Computed values

Task: estimate the RPBE result for the (110) facet of stishovite (silicon dioxide) (9.0 Å thick film).
Answer: electron affinity 4.2 eV
When SiO2 (amorphous) is measured, the electron affinity is 0.9 eV (298 K).

Task: estimate the DFT (PBEsol) result for a CdInAlO4(11-20) slab [R3m, #160] (8.4 Å thick film).
Answer: electron affinity 4.8 eV